Computed values

DFT (LDA) predicts that the (110) surface of MnFe2Ge in F-43m (7.9 Å film) has a vacuum work function of 5.00 eV.
DFT (LDA) gives an arsenic dopant on a germanium site (AsGe) (site 4 of 9) in monoclinic SnGe9Si2 in Cm (1 in 27) (remark: doubtful) a ΔE_sub of 0.52 eV.
HSE12s predicts that a (010)-oriented surface of orthorhombic Co2Sc7S2 in Imm2 (6.8 Å film) (remark: doubtful: it includes the strain energy of another functional's geometry) has a surface energy of 1.92 J/m^2.
DFT (r2SCAN) gives a (010)-oriented surface of monoclinic CaRbBrI2 in P2_1/m (4.6 Å film) a calculated minimum direct energy gap of 4.454 eV.